With r²SCAN+D3(BJ), we obtain for a sheet of HfTeHI (space group R3m, no. 160) (2-layer) a computed band gap of 0.9 eV.
Calculations on a neutral Mo-on-Ti antisite defect in Pd6MoTi (space group Pmm2, no. 25) (32-atom simulation cell) with HSE yield a near-Fermi-level density of states (DOS, window half-width ≈ 0.4 eV) of 0.511 states/eV per atom.
With r²SCAN, we obtain for Cd2Ta8C4AsP (space group Imm2, no. 44) a theoretical density of 12.82 g/cm^3, a mean nearest-neighbour (NN) spacing of 2.342 Å, an a-axis length of 3.242 Å, a lattice parameter b of 25.99 Å, a lattice parameter c of 5.615 Å and a mean interatomic distance between arsenic and its 6 nearest neighbouring atoms of 2.597 Å.
Calculations on B19 PtTi with r²SCAN+SOC yield a near-Fermi-level density of states (DOS, window half-width ≈ 0.2 eV) of 0.838 states/eV per atom and a mean Fermi speed of 3.619 10⁵ m/s.
With HSE, we obtain for a N dopant on an O site (site 1 of 2) in WNaKO2F4 (space group P4/nmm, no. 129) (dopant: N, 12.5%) an a-axis length of 6.004 Å, a lattice parameter c of 8.457 Å, an average distance from the dopant atom to the nearest neighboring atom of 1.723 Å and a relative change in volume per atom of 0.333 %.
With OFR2, we obtain for a neutral H interstitial in PdScLa2O6 (space group C2/m, no. 12) (30-atom supercell, referenced to the pure elements) (remark: doubtful: it includes the strain energy of another functional's geometry) a defect formation enthalpy ΔH_f of -0.4 eV.
Calculations on a neutral N interstitial in Ba3Pd4Au4 (space group I-42m) (33-atom cell, from the pure elements) with GGA-PBEsol yield a defect formation enthalpy ΔH_f of 1.2 eV.
Calculations on Zn4SiGeO8 (space group I-4) with SevenNet-0 (machine-learned potential) yield a bulk modulus of 122 GPa.
With LDA, we obtain for Bi substituting for Te in Ga2TeSe (space group P63mc) (under +0.8% of biaxial strain in the (0001) plane, 1 in 8) a computed highest occupied to lowest unoccupied eigenvalue gap of 0.000 eV.
Calculations on the (001) Cs3H2F surface (space group Immm, no. 71) (film thickness 19.6 Å) with HSE yield a computed band gap of 2.9 eV.
Calculations on Sc6GeTe5 (space group C2/m, no. 12) with GGA-PBEsol yield a near-Fermi-level density of states (DOS, window half-width ≈ 0.4 eV) of 0.556 states/eV per atom.
With HSE, we obtain for the (110) surface of Sc2Au3Ag (space group P4mm) (7.4 Å film) (remark: doubtful: it includes the strain energy of another functional's geometry) a surface formation energy of 1.2 J m⁻².
Calculations on a Bi dopant on a W site in δ-tungsten mononitride (space group P-6m2, no. 187) (site fraction 1/18) with optB88-vdW yield a near-Fermi-level density of states (DOS, window half-width ≈ 0.4 eV) of 0.400 states/eV per atom.
With r²SCAN+rVV10, we obtain for a sheet of AlCoCl6 (space group C2, no. 5) (2-layer) an ionization potential of 7.5 eV.
Calculations on a sheet of In3Bi2SbTe9 with r²SCAN yield an a-axis length of 7.432 Å, a lattice parameter b of 12.97 Å and a distance between the outermost atomic planes of 7.245 Å.
With LDA, we obtain for Cd3S2O (space group Cc, no. 9) (remark: doubtful: it includes the strain energy of another functional's geometry) an enthalpy of formation of -0.8 eV atom⁻¹.
With GGA-PBEsol, we obtain for a (110) film of Ni4CoFe5 (approximately 8 Å in thickness, {310}-oriented in the parent tetragonal frame, manganese in place of the outermost iron) a near-Fermi-level density of states (DOS, window half-width ≈ 0.2 eV) of 0.878 states/eV per atom, a spin polarization around the Fermi energy of -47.88 % and a largest single-site spin moment (m_max) of 3.816 μ_B.
Calculations on Br substituting for Se in a sheet of Mo2S2SeTe (1 in 6) with r²SCAN (remark: doubtful) yield an ionization potential of 4.1 eV.
Calculations on the (110) CdSbO2Cl surface (space group P2_1/m, no. 11) (film thickness 6.6 Å) with GGA-PBEsol yield an electron affinity of 3.7 eV.
Calculations on the (111) surface of IrPt3 (space group Pm-3m) (13.5 Å film) with HSEsol yield a computed band gap of 0.0 eV.
With r²SCAN, we obtain for CuCoTiSe4 (space group Imma) a theoretical density of 5.958 g/cm^3, a mean nearest-neighbour (NN) spacing of 2.399 Å, an a-axis length of 7.156 Å, a lattice parameter b of 7.366 Å, a lattice parameter c of 10.28 Å and a mean interatomic distance between titanium and its 6 nearest neighbouring atoms of 2.544 Å.
With LDA, we obtain for the (110) GaCu4Y5 surface (space group P4/mmm, no. 123) (film thickness 4.9 Å) (remark: doubtful) a near-Fermi-level density of states (DOS, window half-width ≈ 0.2 eV) of 1.206 states/eV per atom.
Calculations on Mn substituting for Mo in TaMoN (space group P4/nmm) (1 in 8) with LDA yield a near-Fermi-level density of states (DOS, window half-width ≈ 0.4 eV) of 0.334 states/eV per atom.
Calculations on the (110) surface of MnCu2In (space group Fm-3m) (4.3 Å film) with r²SCAN+rVV10 yield a total magnetic moment per atom of 1.1 μB per atom.
Calculations on In2PdZr (space group Cmcm, no. 63) with HSE yield a near-Fermi-level density of states (DOS, window half-width ≈ 0.2 eV) of 0.468 states/eV per atom.
With HSE, we obtain for the (010) InHg2AgS4 surface (space group Cm, no. 8) (film thickness 8.2 Å) a computed band gap of 2.1 eV.
With LDA, we obtain for a sheet of GeTe (germanium monotelluride) an ionization potential of 5.3 eV.
With GGA-PBEsol, we obtain for a K dopant on a Ba site in BaTeSe2 (space group P4mm, no. 99) (site fraction 1/8) a ΔE_sub of 2.1 eV.
Calculations on RuTa5 (space group P4/mmm, no. 123) with r²SCAN yield a near-Fermi-level density of states (DOS, window half-width ≈ 0.4 eV) of 0.724 states/eV per atom.
With HSE, we obtain for a neutral In-site vacancy in InPt5Ge (space group P4/mmm, no. 123) (28-atom supercell, referenced to the pure elements) (remark: doubtful: it includes the strain energy of another functional's geometry) a defect formation enthalpy ΔH_f of 4.1 eV.
Calculations on Pb4SSe2Te (space group R3m) with GGA-PBEsol yield a lowest zone-center optical phonon frequency (negative if imaginary) of 36.91 cm-1.
With r²SCAN, we obtain for a neutral As-site vacancy (site 1 of 3) in La4As3Se (space group P2/c, no. 13) (32-atom simulation cell) a near-Fermi-level density of states (DOS, window half-width ≈ 0.4 eV) of 0.376 states/eV per atom.